First-principles data

OSG (SiCOH) with a Si-CH2-Si to Si-O-Si ratio of 1:3 (Si32C16O48H32 cell), reaction Si-O + HCl → Si-Cl + H-O of one molecule with one Si-O bond, mean value for 3 representative bonds; r²SCAN on r²SCAN+rVV10 geometries (remark: barely checked against measurements; the glass is a bond-switching model; probably about 0.2 eV too low, to judge by coupled cluster on molecules; at some sites the attacked bond doesn't fully break; a higher saddle may lie on the way; at some sites a higher saddle may lie on the way); transition-state energy (relative to the free gas and the empty glass): 1.86 eV; activation barrier (from the molecule's lowest state beside the bond): 1.93 eV
gas-phase reaction Ru(CO)4(PF3) → Ru(CO)3(PF3) + CO; ωB97M(2)//PBE0-D3(BJ) (remark: this method missed its lab check); bond dissociation enthalpy at 298 K: 149.5 kJ/mol
reaction Ni(tmeda)Cl* → Ni(tmeda)* + Cl* on Si-terminated NiSi2(111), tmeda: tetramethylethylenediamine; harmonic transition-state theory on rev-vdW-DF2 (remark: this method missed its lab check on barriers; the barrier may be far too high, as the path may not begin at the reactant's lowest pose); log10 of the forward rate constant in s⁻¹ (200 °C): 8.8; log10 of the forward rate constant in s⁻¹ (300 °C): 9.7; log10 of the forward rate constant in s⁻¹ (400 °C): 10.4; log10 of the backward rate constant in s⁻¹ (300 °C, per site at unit coverages): 5.3
free-standing monolayer h-BN hosting C at one B site beside one missing N atom; rev-vdW-DF2 (remark: the conduction band edge is a weakly bound state; an unsure charge correction; such values missed their lab check); transition level below conduction band (-1/-2): -0.85 eV
bare amorphous InGaZnO4, Cl atom (bonded to 2 Zn of the surface) of reacted MoO2Cl2 (split into ClMoO2 (on Ga and O) and Cl (on Zn)), coverage 0.86 per nm²; r²SCAN ΔSCF on r²SCAN+rVV10 geometries (remark: not checked against measurements; one small patch, and a learned potential made the glass; other products may be lower); core-level Cl 2p3/2 binding-energy shift (relative to Cl bonded to Mo in gaseous MoO2Cl2): -1.89 eV; initial-state part of the Cl 2p3/2 shift (relative to Cl bonded to Mo in gaseous MoO2Cl2): -0.73 eV; final-state (screening) part of the Cl 2p3/2 shift (relative to Cl bonded to Mo in gaseous MoO2Cl2): -1.16 eV
clean (110) surface of GaSb, reaction P (adatom) + Sb (top layer) → P (top layer) + Sb (adatom) (an adatom's exchange into the top layer), 1.58 nm² simulation cell; transition-state theory on rev-vdW-DF2//r²SCAN+rVV10 (remark: not checked against measurements; a lower path may exist); log10 of the rate constant of crossing the barrier in s⁻¹ (400 °C): 8.3; log10 of the rate constant of crossing the barrier in s⁻¹ (550 °C): 9.1; log10 of the rate constant of crossing the barrier in s⁻¹ (700 °C): 9.6
carbon interstitial embedded in the layer of an unsupported 2H-WS2 monolayer; r²SCAN+rVV10 (remark: the same atoms are lower as another defect; one charge is never the lowest in HSE06 (negative U); such values missed their lab check); transition level above valence band (+2/+1): 0.19 eV; transition level below conduction band (+2/+1): 1.78 eV; transition level relative to the vacuum level (+2/+1): -5.76 eV; transition level above valence band (+1/0): -0.16 eV; transition level below conduction band (+1/0): 2.13 eV; transition level relative to the vacuum level (+1/0): -6.11 eV
In2O3 with an amorphous structure, O atom (bonded to 4 In; 2.91 Å from the defect) at interstitial H (charge +1; as a hydroxyl; nearest metals In at 2.5 Å, In at 2.6 Å, In at 2.7 Å, In at 2.8 Å and In at 3.0 Å); r²SCAN (remark: such values missed their lab check; a learned potential made the glass); quadrupole coupling C_Q of ¹⁷O: -2.05 MHz; field-gradient asymmetry η: 0.43
Pca2₁ ZrO2 with 6.25% Sc on cation sites, compensated by vacancies on 1.56% of O sites, (111) film, -1% biaxial strain, Zr30Sc2O63 SQS cell, homogeneous polarization switching via the tetragonal phase; GGA-PBEsol (remark: the same calculation in r2SCAN+rVV10 missed its lab check; probably an upper bound; real films switch at far lower fields); intrinsic coercive field from the path's steepest slope (forward): 8.4 MV/cm; intrinsic coercive field from the path's steepest slope (backward): 7.2 MV/cm
interstitial O near the interface of amorphous Al2O3 on amorphous InGa3Zn2O8, 1.2 Å into the amorphous Al2O3 from interface 2, bonded to 1 Ga + 1 O + 1 Zn at charge +2, bonded to 2 Al + 1 Zn at charge -2, Fermi level at the VBM of amorphous InGa3Zn2O8, against O2 molecules; HSE (remark: one site in one model; not converged with the cell's size; not checked against measurements); formation energy (charge 0): 0.60 eV
CH4 adsorbed on the Ni/Si-terminated NiSi(111) surface; rev-vdW-DF2 (remark: this method missed its lab check); adsorption energy (negative if bound): -0.16 eV
pristine (010) facet of β-phase Ga2O3, C atom (in C3H9Si; bonded to 3 H and Si; one of 3 alike) of the adsorbed product of the step SiMe3(NMe2) → SiMe3* + NMe2*, surface coverage 0.73 nm⁻²; r²SCAN+rVV10 (remark: the surface is metastable, as it has a lower form; the product may have lower forms); shortest bond length C-H: 1.09 Å; longest bond length C-H: 1.10 Å; bond length C-Si: 1.87 Å; height above the adsorbate-free surface's top heavy atom: 2.0 Å
pristine Cu(111), HfCl4 adsorbed on a full inhibitor layer of (dimethylamino)dimethyl(octyl)silane (bound by SiMe2(nOct)(NMe2) → SiC12H28N* + ½ H2; 1.3 per nm²), 1.48 nm² periodic slab model; rev-vdW-DF2//r²SCAN+rVV10 (remark: not checked against measurements); molecular adsorption energy (negative if bound): -0.38 eV
ZnF2(110) slab, reaction Zn(NMe2)* + F* + Ga(NMe2)3(g) → Zn(NMe2)2* + GaF(NMe2)2(g) at a top Zn atom (originally bonded to 5 F), in-plane supercell area: 1.65 nm2; HSE06-D3(BJ)//r²SCAN+rVV10 (remark: not checked against measurements; a state may be metastable); reaction energy of the ligand's uptake: 0.04 eV
monoclinic-phase (001) HfO2 on top of a-SiO2, O atom (bonded to 2 Si at 1.60 to 1.61 Å with an angle of 142°; 6.7 Å into the amorphous SiO2 from the interface) in a stack; HSE (remark: one small model of the interface); intrinsic-atomic-orbital (IAO) charge of O (ground state): -0.93 e
gas-phase reaction [AlMe2Br]2 → 2 AlMe2Br; r²SCAN-D4//PBE0-D3(BJ); dissociation enthalpy at 298 K: 122.0 kJ/mol
dissociation of adsorbed SiF3I into adsorbed SiF3 and I on the Co/Si-terminated CoSi(100) surface; r²SCAN+rVV10//rev-vdW-DF2 (remark: the same calculation in rev-vdW-DF2 missed its lab check; the slab's lower magnetic state isn't used); activation barrier from the adsorbed reactant: 0.23 eV; energy of the transition state relative to the gas-phase reactant: -0.61 eV
methylated amorphous SiO2 with 2.8 Si-CH3/nm² and 1.4 OH/nm² (model of SiOCH), reaction OH* + PhCOOH → C7H5O2* + H2O (PhCOOH = benzoic acid), 1.45 nm² periodic slab model; ωB97M-V//r²SCAN+rVV10 (remark: r2SCAN+rVV10 missed its lab check on barriers; one patch of a glass that a learned potential made; the slab may have a lower form); activation barrier (from the adsorbed state): 1.02 eV; transition-state energy (relative to the separated reactants): 0.10 eV
vacant O site near the boundary between non-crystalline HfO2 and non-crystalline Al2O3, 0.1 Å into the amorphous Al2O3 from interface 1, total charge 0, reaction: the O vacancy + H2 → 2 H on its cations; r²SCAN (remark: one path at one site in one model; more than one step, with one saddle converged; a lower spin state wasn't relaxed; only H's modes are counted, with one too many at the saddle; not checked against measurements); zero-point correction to the forward barrier (with hydrogen): 0.017 eV; zero-point correction to the forward barrier (with deuterium): 0.012 eV; zero-point correction to the reverse barrier (with hydrogen): -0.010 eV; zero-point correction to the reverse barrier (with deuterium): -0.007 eV; zero-point correction to the reaction energy (with hydrogen): 0.027 eV; zero-point correction to the reaction energy (with deuterium): 0.019 eV
ZrO2 in the monoclinic P21/c phase with cation-site fractions of 3.12% La and 3.12% Al and a compensating O-site vacancy fraction of 1.56%, unstressed, disorder represented by a single Zr30LaAlO63 quasirandom cell; GGA-PBEsol (remark: not checked against measurements); energy relative to the polar Pca21 phase: -36.5 meV per formula unit
non-crystalline In–Ga–Zn oxide with [In]:[Ga]:[Zn] = 2:1:2, O atom (neighbours Ga at 1.85 Å (which has 4 O), Ga at 1.93 Å (5 O), In at 2.23 Å (5 O); 2.57 Å from the defect) at an O vacancy (charge 0; the missing O was bonded to 1 In, 1 Ga and 1 Zn; nearest metals Zn at 1.7 Å, In at 1.8 Å, Ga at 2.4 Å, Zn at 2.9 Å and In at 3.2 Å), broadening = 1 eV, energy calibrated to expt. ZnO peak; r²SCAN with a full core hole (remark: not checked against measurements; a learned potential made the glass); peak cross-section of the O K-edge absorption (1st of 4 peaks): 1.22 Mb; peak cross-section of the O K-edge absorption (2nd of 4 peaks): 0.77 Mb; peak cross-section of the O K-edge absorption (3rd of 4 peaks): 0.56 Mb; peak cross-section of the O K-edge absorption (4th of 4 peaks): 0.49 Mb
aqueous [Pd(OH)5(H2O)]⁻, octahedral, singlet; ωB97M-V/SMD//B3LYP-D4 with no outer waters; intrinsic atomic orbital charge on Pd: 1.65 e; mean intrinsic atomic orbital charge per hydroxide ligand: -0.56 e; intrinsic atomic orbital charge on the water ligand: 0.16 e; intrinsic atomic orbital charge on the most positive H: 0.437 e
adsorbed Co(CO)3(NO) on Si-terminated CoSi2(111); rev-vdW-DF2; zero-point energy change on adsorption: 0.02 eV; net Bader charge on the adsorbate: -0.05 e; work function change on adsorption (one adsorbate per 1.12 nm²): -0.11 eV; highest harmonic wavenumber of the adsorbate: 2069 cm-1
alpha-Al2O3 (R-3c, No. 167), Cu(i) center, charge +2, spin 1/2, about Ci symmetry, nucleus: O with 4 Al at 1.89 to 2.08 Å and 1 Cu at 2.06 Å, 2.06 Å from the atom with the most spin, mean of 2 alike; HSE; principal ¹⁷O hyperfine value (smallest in size): 2.86 MHz; principal ¹⁷O hyperfine value (middle in size): 4.58 MHz; principal ¹⁷O hyperfine value (largest in size): 4.77 MHz; core-polarization part of the isotropic ¹⁷O hyperfine coupling: -0.44 MHz
CH2CHC(O)CHCHCCH adsorbed on Mo(110); RPBE//rev-vdW-DF2 (remark: the same calculation in rev-vdW-DF2 missed its lab check on binding energies); harmonic free energy of adsorption at 10 Pa (200 °C): -3.27 eV; harmonic free energy of adsorption at 10 Pa (300 °C): -2.91 eV; harmonic free energy of adsorption at 10 Pa (400 °C): -2.55 eV
OH-terminated m-HfO2(-111) (terminal OH: 2.3 nm⁻², bridging OH: 2.3 nm⁻²), surface Hf atom (bonded to 6 O, and to O of the adsorbate; 1.9 Å below the adsorbate-free surface's top heavy atom; one of 2 alike) beside intact adsorbed MeSO3H, surface coverage 0.76 nm⁻²; r²SCAN on r²SCAN+rVV10 geometries (remark: at best metastable, as a reacted form is lower); Bader charge of Hf (ground state): 2.66 e; Bader charge of Hf (with the core hole, counting its charge): 2.81 e; range of the initial-state Hf 4f7/2 shifts over the like atoms (highest less lowest): 0.07 eV
InN, As(In) center; r²SCAN; Bader charge of the As atom (defect charge +2): 2.14 e
hydrogenated a-SiCN containing 39 atom % H (Si36N22C28H54 supercell), one H2 molecule, transition state with a closest contact of 1.90 Å between two H atoms, at the bottleneck of one cell, centered 2.11 Å from the nearest atom of the glass before insertion; r²SCAN+rVV10 (remark: the glass is a bond-switching model; what the saddle joins is unconfirmed; the top is approximate, as no saddle converged); harmonic wavenumber of the guest with the glass held still (highest mode): 4370 cm-1; harmonic wavenumber of the guest with the glass held still (2nd highest mode): 490 cm-1; harmonic wavenumber of the guest with the glass held still (3rd highest mode): 290 cm-1; harmonic wavenumber of the guest with the glass held still (4th highest mode): 260 cm-1
free-standing brookite TiO2(010) slab with 8 cation layers, indices defined for lattice constants 9.2, 5.4, 5.1 Å, nothing adsorbed; LDA on r²SCAN+rVV10 geometries (remark: not checked against measurements); surface energy (mean of both faces): 1.20 J/m²; magnitude of the difference between its faces' vacuum levels: 0.01 eV
non-crystalline In–Ga–Zn oxide with [In]:[Ga]:[Zn] = 1:1:2, O atom (bonded to 2 In and 2 Zn; 3.44 Å from the defect) at an O vacancy holding one H (charge -1; as H on metal; the missing O was bonded to 2 In and 2 Zn; nearest metals In at 1.7 Å, Zn at 1.9 Å, Zn at 2.0 Å, Zn at 2.6 Å and Zn at 3.3 Å); r²SCAN (remark: such values missed their lab check; a learned potential made the glass; it may ionize in a larger cell; metals trap two of the electrons, and in HSE06 such forms are almost never as stable as charge +1; includes a lasting rearrangement of the glass); quadrupole coupling C_Q of ¹⁷O: 2.92 MHz; field-gradient asymmetry η: 0.07
fully passivated Ge(100)-2×1 with one OH on each dimer atom along one side of the row and one H on each along the other, band of the bend of OH bonded to Ge (mixed with the rock of CH3 bonded to N; one mode per cell) at the reacting site after the step O-H* + Hf(NMe2)4 → O-Hf(NMe2)3* + HNMe2, slab model with a cell area of 1.3 nm²; rev-vdW-DF2 (remark: the product may have lower forms); harmonic wavenumber: 1067 cm-1
α-quartz GeO2 (P3121, No. 152), N(O) center, most stable geometry for each charge state; DD-r²SCAN (remark: the supercell may bias an open shell's anisotropy; not checked against measurements); lowest principal value of the elastic dipole (positive if it expands the crystal) (charge 0): -0.6 eV; middle principal value of the elastic dipole (positive if it expands the crystal) (charge 0): 0.2 eV; highest principal value of the elastic dipole (positive if it expands the crystal) (charge 0): 1.9 eV